{"compound": "Zn2SnO4", "space_group": "P4122", "system": "Ir on Sn's site", "method": "r2SCAN", "remark": "the spin is unsure", "local magnetic moment on the Ir atom in charge state 0, within its PAW sphere [μ_B]": 0.69}
{"compound": "BN", "space_group": "F-43m, cubic", "system": "substitutional Ir on the B site (Ir(B))", "method": "r2SCAN", "remark": "the spin is unsure", "local magnetic moment on the Ir atom in charge state 0, within its PAW sphere [μ_B]": 1.03, "local magnetic moment on the Ir atom in charge state -1, within its PAW sphere [μ_B]": 1.54, "local magnetic moment on the Ir atom in charge state -2, within its PAW sphere [μ_B]": 1.02}